Simulation summary

- self-trapped holes (a peroxide at charge +2) in amorphous InGaZnO4, on atoms within a few Å of an O site at the top of the valence band, originally bonded to Zn at 1.95 Å, Ga at 1.95 Å, Zn at 2.00 Å, In at 2.17 Å: HSE06 (relaxed in HSE06) (remark: a learned potential made the glass; not checked against measurements, and a related check on crystals missed; one site in one model) (2+/0) transition level below the conduction band 1.88 eV, (2+/+) double donor level below the conduction band 1.58 eV, (+/0) donor level below the conduction band 2.18 eV, (2+/0) transition level above the valence band 0.55 eV, (2+/+) double donor level above the valence band 0.84 eV, (+/0) donor level above the valence band 0.25 eV